Simulation summary

When the Cd$_3$Mg$_2$S$_4$Se(010) surface in Imm2 (film 8.2 angstroms in thickness) is calculated with DFT (r2SCAN), the conduction band minimum below the vacuum level is 3.78 eV.
When Cd3HgS4 in Amm2 is calculated with hybrid DFT (HSE06), the formation enthalpy is -0.61 eV atom⁻¹.
When the (10-11) surface of Hf2CN4 in P-3m1 (14.2 Å film) is calculated with rMS-RPBEl, the calculated band gap E$_g$ is 2.80 eV.
When substitutional Ca on the Li site (Ca$_\text{Li}$) in RuBa$_2$LiO$_6$ in R$\bar{3}$m (1 out of 4) is calculated with DFT (r2SCAN), the ΔE$_{sub}$ is -2.57 eV.
We ran DFT (PBEsol) on substitutional Pt on the Ni site (Pt$_\text{Ni}$) in CuNiCoTi in F$\bar{4}$3m (1 out of 8) and found that its ΔE$_{sub}$ is -0.62 eV.
We ran hybrid DFT (HSE06) on the (100) surface of LaOsGe3 in I4mm (4.4 Å film) and found that its workfunction is 4.19 eV.
When the RhLiRb$_2$Br$_6$(11$\bar{2}$0) surface in P$\bar{3}$m1 (film 7.3 angstroms in thickness) is calculated with DFT (PBEsol), the surface energy σ is 0.14 J m⁻².
We ran PBEsol+SOC on a neutral Cu vacancy (V$_\text{Cu}$) in SnCuNb$_2$ in P4/mmm (supercell size: 32 atoms) and found that its N(E) within ~0.4 eV of E$_F$ is 0.561 states/eV per atom.
We ran DFT (PBEsol) on barium vanadium trisulfide in C222$_1$ and found that its N(E) within ~0.2 eV of E$_F$ is 0.647 states/eV per atom, its electron spin polarization in an energy window around E$_F$ is 78.63 % and its maximum site-projected spin moment is 0.466 μB.
We ran DFT (r2SCAN) on a neutral Mg vacancy (V$_\text{Mg}$) (site 3 of 3) in Mg$_5$CaSe$_6$ in C2/m (supercell size: 36 atoms) and found that its mean outward relaxation of the nearest neighbours around the defect is 0.083 angstrom and its largest host-atom relaxation distance is 0.118 angstrom.
When the Ag$_4$Au$_3$(010) surface in Immm (film 8.2 angstroms in thickness) is calculated with hybrid DFT (HSE06), the workfunction is 4.34 eV.
When TaSiTe in P4/nmm is calculated with r2SCAN+rVV10, the N(E) within ~0.4 eV of E$_F$ is 0.406 states/eV per atom.
We ran DFT (PBEsol) on a neutral Hf vacancy (V$_\text{Hf}$) in TiZrHf$_2$N$_2$ in Amm2 (supercell size: 24 atoms) and found that its N(E) within ~0.4 eV of E$_F$ is 0.593 states/eV per atom.
When Ca4Mg3 in R-3 is calculated with MEAM (force field), the modulus of rigidity (Hill average) is 16.75 GPa, the Young's modulus E in the Hill approximation is 42.07 GPa, the elastic stiffness coefficient c$_{11}$ is 54.82 GPa, the elastic stiffness coefficient c$_{12}$ is 17.86 GPa, the elastic stiffness coefficient c$_{13}$ is 13.73 GPa and the elastic stiffness coefficient c$_{33}$ is 58.32 GPa.
When substitutional Al on the Ga site (Al$_\text{Ga}$) in Ga$_2$Ag$_3$Ca in P6/mmm (1 out of 12) is calculated with DFT (r2SCAN), the a-axis lattice constant is 5.650 angstrom, the lattice parameter c is 4.297 angstrom, the average distance from the dopant site to its 6 nearest neighbors is 2.695 angstrom and the relative variation of the volume per atom is -0.115 %.
We ran DFT (PBEsol) on the Al$_4$Ni$_2$IrRu(11$\bar{2}$0) surface in R$\bar{3}$m (film 10.4 angstroms in thickness) (remark: doubtful) and found that its N(E) within ~0.2 eV of E$_F$ is 0.446 states/eV per atom.
When a neutral As vacancy (V$_\text{As}$) (next to 4 Al) in Al$_3$InP$_2$As$_2$ in P3m1 (supercell size: 32 atoms) is calculated with B3PW91 (remark: doubtful), the calculated max. energy gap near E$_F$ is 0.615 eV, the net magnetic moment of the simulation cell (spin only) is 0.500 μB and the maximum site-projected spin moment is 0.044 μB.
When Zn4S3Te in Amm2 is calculated with DD-RSH-CAM, the calculated max. energy gap near E$_F$ is 2.096 eV and the calculated E$_{gap}$ (HOMO-LUMO) is 2.096 eV.
When the copper(II) molybdate-III(001) surface (film 5.8 angstroms in thickness) is calculated with DFT (PBEsol) (remark: not the ground state; doubtful: two programs disagree under PBEsol), the total magnetic moment per atom is 0.15 Bohr magnetons per atom.
When a neutral Se-on-S antisite (site 2 of 2) in Pb7S3Se4 in C2/m (28-atom cell, from the pure elements) is calculated with PET-OMat-S (machine-learned potential), the formation energy E$_f$ is -0.04 eV.
When Hf substituting for Zr in ZrIrIn5 in P4/mmm (1 in 4) is calculated with DFT (r2SCAN), the N(E) within ~0.4 eV of E$_F$ is 0.404 states/eV per atom.
We ran r2SCAN+D3(BJ) on InSbTe$_3$ in P2/m and found that its N(E) within ~0.4 eV of E$_F$ is 0.335 states/eV per atom and its mixing enthalpy with respect to R$\bar{3}$m In$_2$Te$_3$ and R$\bar{3}$m Sb$_2$Te$_3$ is -3.158 meV/atom.
We ran HISS on the ferrous fluoride(110) surface in C2/m (film 9.2 angstroms in thickness) (remark: not the ground state) and found that its total magnetic moment per atom is 1.33 Bohr magnetons per atom.
We ran optPBE-vdW on a two-dimensional crystal of SnTi$_2$ZrSe$_8$ in P2/m (2 layers thick) and found that its cleavage energy is 0.35 J m⁻².